Formula; Symmetry; System; Functional; Remark; Result
Si0.5Ge0.5(100)-(2×1), with one H on each dimer atom, after adsorbing 3.3 HCl per nm²; -; removal of one surface atom as SiCl4(g), 1.23 nm² cell; RPBE//r2SCAN+rVV10; "not checked against measurements; a rebuilt layer, which a real surface needn't reach; an upper bound; one random arrangement of the alloy"; minimum removal energy over the sites sampled, any ligands coming from the surface -0.50 eV
W; Im-3m; diffusion of the Si_{W}-V_{W} complex, path: the lowest for long-range travel; r²SCAN; the same calculation in PBEsol missed its lab check; "volume of migration, defined as +∂Em/∂p 0.2 Å³; biaxial strain sensitivity of the activation energy for migration, (110) plane, tension positive, signed minimum over orientations -77 meV/%; biaxial strain sensitivity of the activation energy for migration, (110) plane, tension positive, signed maximum over orientations 51 meV/%; (∂Em/∂ε)_min over orientations, uniaxial stress along [100], tension positive -12 meV/%; max. dE_m/dε over orientations (uniaxial stress ∥ [100], tensile ε > 0) 3 meV/%"
amorphous AlN; -; one Ne atom, at one cell's bottleneck, in a ring of 4 Al and 4 N atoms, centred 1.85 Å from the nearest atom of the undisturbed glass, closest contact Ne to Al 1.99 Å; PBE0-D3(BJ) on r2SCAN+rVV10 geometries; "not checked against measurements; a learned potential made the glass; bonds of the glass change"; activation energy for permeation, from the gas phase to the top of the easiest path through the glass 4.11 eV
O-vacancy defect in a-In-Ga-Zn-O of metal composition In:Ga:Zn = 3:2:1 (atomic); -; independent structural model 8 with 174 atoms; HSE06 + transition-state theory with r2SCAN prefactors; "a learned potential made the glass; not checked against measurements"; "log₁₀(D / cm² s⁻¹) in charge state +2 at 100 °C -20.6; log₁₀(D / cm² s⁻¹) in charge state +2 at 200 °C -16.6; log₁₀(D / cm² s⁻¹) in charge state +2 at 300 °C -14.0; log₁₀(D / cm² s⁻¹) in charge state +2 at 400 °C -12.2"
titanium–bromine neutral-atom pair in isolation; -; most stable electronic state found, E = 0 for the dissociated atoms; scalar-relativistic r2SCAN; "not checked against measurements; r2SCAN's free Ti atom has a configuration that isn't the lowest in CCSD(T)"; "interatomic potential at 1.5 Å 12.54 eV; interatomic potential at 1.6 Å 6.778 eV; interatomic potential at 1.8 Å 0.239 eV; interatomic potential at 2 Å -2.726 eV; interatomic potential at 2.2 Å -3.930 eV"
a-SiOCN containing 11 at.% H (Si40O40N18C10H14 cell); -; reaction Si-O + NH3 → Si-NH2 + H-O of one molecule with one Si-O bond, at the TS for a typical Si–O bond with length 1.62 Å and Si–O–Si angle 120°, attacked Si having 3 O and 1 N neighbors, leaving O having 2 Si; r2SCAN+rVV10; "the glass is a bond-switching model; the attacked bond doesn't fully break"; "net charge on the attacked Si by Bader partitioning 3.20 e; partial charge (Bader) on the leaving O -1.56 e; Bader charge of the molecule-derived N -1.61 e; QTAIM charge of the transferred H atom 0.66 e"
hydrogen interstitial (H_i) in a-In-Ga-Zn-O with In:Ga:Zn = 1:4:1; -; Fermi level at the conduction band minimum (CBM), statistics over 32 possible electron trap sites; HISS; a learned potential made the glass; "fraction of sites with stable charge state +1 56 %; fraction of sites with stable charge state -1 44 %"
Ti; P63/mmc; slip by 1/3[-1-123] on the (11-22) plane; r²SCAN; -; magnitude of the slip vector 5.490 Å
hydroxylated ZrO2(-111) in the monoclinic phase, with 4.5 bridging OH/nm²; -; reaction O-H* + RuCpEt(CO)2 → O-RuEt(CO)2* + CpH (RuCpEt(CO)2 = dicarbonyl(cyclopentadienyl)(ethyl)ruthenium), supercell area 1.33 nm², p_gas = 10 Pa; transition-state theory on optB88-vdW//r2SCAN+rVV10; r2SCAN+rVV10 missed its lab check on sticking probabilities; "Ea(from adsorbed state, 250 °C) in the Arrhenius rate law 1.02 eV; decadic logarithm of the rate coefficient in s⁻¹ for reaction out of the adsorbed state at 250 °C 3.7; log10 of the rate constant of the reverse reaction in s⁻¹ at 250 °C 12.0; log10 of the reactive sticking probability at 250 °C -9.3"
amorphous InGaZnO4; -; "In atom (neighbours O at 2.13, 2.19, 2.20, 2.20 and 2.27 Å; H at 1.94 Å; nearest metal Zn at 3.15 Å; 1.94 Å from the defect) at an O vacancy holding two H (charge +2; as one H on metal and a hydroxyl; the missing O was bonded to 3 In and 1 Ga; nearest metals In at 2.1 Å, In at 2.2 Å, Ga at 2.3 Å, In at 2.4 Å and Ga at 3.4 Å)"; r2SCAN ΔSCF; "not checked against measurements; a learned potential made the glass; without the cell's charged background, about 0.2 eV higher per unit of positive charge"; In 3d core-level binding energy shift relative to the In average in the defect-free film 0.10 eV
antipolar o-HfO2 (Pbca) with 12.5% of cation sites occupied by Lu and 12.5% by Ta; -; cell and ions relaxed to zero stress, single Hf24Lu4Ta4O64 SQS cell; GGA-PBEsol; not checked against measurements; total energy difference with respect to the polar Pca2_1 polymorph -15.4 meV per formula unit
reaction HCOOH* → HCO* + OH* on Ru(0001) precovered with 1.9 (EtCp) per nm²; -; periodic surface cell of 1.59 square nanometres; harmonic transition-state theory on rev-vdW-DF2; "this method missed its lab check on clean surfaces' barriers; any barrier to entering the layer is left out"; log10 of the reactive sticking coefficient at 300 °C, neglecting site blocking by the layer -0.3
borophosphosilicate glass (BPSG) with 3 B and 2 P atoms per 14 Si atoms (Si28B6P4O75 cell); -; one He atom, at rest in the lowest-energy site of one cell, centered 3.08 Å from the nearest atom of the pristine glass, shortest contact He–O 3.08 Å; r2SCAN+rVV10; the glass is a bond-switching model; "q_Bader(He) -0.01 e; maximum atomic displacement of the glass 0.01 Å; ΔE_strain of the amorphous host 0.00 eV"
aqueous reaction in which a water molecule, assisted by HF, cleaves the Si-Cl bond of SiCl(OH)2-Cl; -; associative pathway, 3 additional explicit waters, etchant concentration 1 mol/L; LC-ωPBE-D3(BJ)/SMD//B3LYP-D4; "this method missed its lab check; the change with temperature is unreliable"; log10 of the Eyring rate constant per bond (s⁻¹) at 80 °C and 1 M etchant 3.7
amorphous In-Ga-O (In:Ga = 1:2) containing one interstitial N2 molecule; -; relative to N2 in the gas phase, Fermi level at the CBM, averaged over positions next to voids; r²SCAN; "a learned potential made the glass; not checked against measurements; without dispersion"; defect formation energy E^f[X^q] for q = 0 1.51 eV
corundum (Al2O3); -; V_{O}–Ge_{Al}, charge -2, spin 1/2, about C1 symmetry, nucleus: Al with 5 O at 1.84 to 2.03 Å, 2.68 Å from the atom with the most spin; r2SCAN on HSE06 geometries; the isotropic part lacks core polarization; "²⁷Al isotropic hyperfine coupling constant 70.7 MHz; axial hyperfine coupling constant b of ²⁷Al with A∥ = a + 2b 5.59 MHz"
amorphous La2O3 film on amorphous SiO2; -; mean line of the regular O atoms inside the amorphous SiO2 in a stack; HSE06 ΔSCF; "one small model of the interface; includes this model's interface dipole"; O 1s core-electron binding energy (CEBE) relative to Ev of amorphous La2O3, after one-point calibration to experiment 530.77 eV
bare Cu(111); -; "reaction [C8H20NSi]* + HfCp(NMe2)3 → NMe2* + [C8H20NSi]Hf(C5H5)(NMe2)2* (HfCp(NMe2)3 = (cyclopentadienyl)tris(dimethylamido)hafnium) at a full inhibitor layer of butyl(dimethylamino)dimethylsilane (bound by SiMe2(nBu)(NMe2) → SiC8H20N* + ½ H2; 1.3 per nm²), less one molecule per cell,, 1.48 nm² cell, gas at 10 Pa"; transition-state theory on optB88-vdW//r2SCAN+rVV10; "not checked against measurements; from a constrained structure, not a true saddle; the final products' energy is unknown; with estimated vibrations"; "log₁₀ of the net reaction rate per surface site (s⁻¹) at 150 °C, side reactions ignored -19.9; log₁₀ of the net reaction rate per surface site (s⁻¹) at 250 °C, side reactions ignored -16.2; log₁₀ of the net reaction rate per surface site (s⁻¹) at 350 °C, side reactions ignored -14.0"
rutile TiO2; P42/mnm; Si_{i} defect; r2SCAN with HSE06 band edges; "a lower state may be missing; a further charge may be stable"; "most positive stable charge state 4 e; lowest stable charge state 2 e"
amorphous indium zinc oxide with an atomic In:Zn ratio of 5:1; -; "O atom (bonded to 2 In and 2 Zn; 3.62 Å from the defect) at an O vacancy (charge 0; the missing O was bonded to 4 In; nearest metals In at 1.8 Å, In at 2.0 Å, In at 2.8 Å, In at 2.8 Å and In at 3.7 Å)"; HSE06 on r2SCAN geometries; "such values missed their lab check; a learned potential made the glass; the structure isn't a minimum in HSE06; it may ionize in a larger cell; includes a lasting rearrangement of the glass"; ¹⁷O QCC (C_Q) -3.75 MHz
polar orthorhombic (Pca21) Hf0.5Zr0.5O2 with In on 12.5% of the cation sites and compensating vacancies on 3.12% of the O sites; -; stress-free, one quasi-random Hf14Zr14In4O62 cell, single domain, axis 1 the long one and 3 along the polarization as counted from fluorite; r²SCAN; not checked against measurements; "e31 piezoelectric coefficient -0.88 C/m2; e32 piezoelectric coefficient -1.43 C/m2; e15 piezoelectric coefficient 0.00 C/m2; e24 piezoelectric coefficient 0.64 C/m2"
gas-phase reaction ScEtCl2 → ScCl2 + Et; -; -; r2SCAN-D4//PBE0-D3(BJ); not checked against measurements; bond strength as the dissociation enthalpy at T = 298 K 264.9 kJ/mol
rearranged form of amorphous Si3N4 with F and NH, after replacing 0.9 N per nm² by 3 F each; -; reaction N(surface) + 3 HF(g) → 3 F(surface) + NH3(g), in-plane supercell area: 1.16 nm2; rev-vdW-DF2//r2SCAN+rVV10; "not checked against measurements; its edge-sharing tetrahedra may be unusually reactive; one patch of a glass that a learned potential made"; mean reaction energy between zero coverage and this coverage -4.29 eV
rs-MgO (16-f.u. supercell, 4 Mg replaced with Be); -; one quasi-random cell, (111) film clamped to the lattice of NbN, space group P1, pseudocubic axes a ≤ b ≤ c; GGA-PBEsol; "not checked against measurements; the rock-salt cell is probably only metastable; the rock-salt cell is far from its ideal form; for one orientation of the dopants; includes local shifts around the defects"; "average polar shift of Mg in the a direction 0.099 Å; average polar displacement of Mg along b 0.092 Å; average polar shift of Mg in the c direction 0.127 Å; ionic polarisation using formal charges 26.0 μC/cm2"